Computed values

When thermal ALD of CuAl2 on Al-terminated θ-CuAl2(001) from Cu(dmap)2, then Al(CH3)3, then H2 (doses: 10 Pa for 2 s then 100 Pa for 10 s then 100 Pa for 10 s, with 5 s purges, dmap: 1-dimethylamino-2-propoxide) is calculated with a mean-field microkinetic model on RPBE//rev-vdW-DF2 (worse than guessing on published processes) (remark: this model missed its lab check; the precursor already loosens a ligand as it lands; the model has no sink for the precursor's carbon, so any that stays limits growth; saturation is unsure, as dense layers rebuild the surface; no growth of CuAl2, with solid Al2O3 favoured; that may be false, as this functional puts deposition too far uphill; the co-reactant alone keeps depositing its own metal), the net Al loading per cycle at T = 300 °C is 0.021 atoms/nm² and the net Cu loading per cycle at T = 300 °C is 0.011 atoms/nm².

We ran a mean-field microkinetic model on r2SCAN+rVV10//rev-vdW-DF2 (worse than guessing on published processes) on thermal atomic layer deposition of ZrAl₃ on the Al-terminated (110) surface of D0₂₃ ZrAl₃ using sequential ZrI₄, AlCl₃ and H₂ pulses (doses: 10 Pa for 2 s then 100 Pa for 10 s then 100 Pa for 10 s, with 5 s purges) (remark: this model missed its lab check; no growth of ZrAl3; that may be false, as this functional puts deposition too far uphill) and found that its net Al loading per cycle at T = 100 °C is -0.0055 atoms/nm², its net Zr loading per cycle at T = 100 °C is 0.00 atoms/nm², its net Al loading per cycle at T = 300 °C is 0.00 atoms/nm², its net Zr loading per cycle at T = 300 °C is 0.00 atoms/nm², its net Al loading per cycle at T = 400 °C is -0.14 atoms/nm² and its net Zr loading per cycle at T = 400 °C is -0.045 atoms/nm².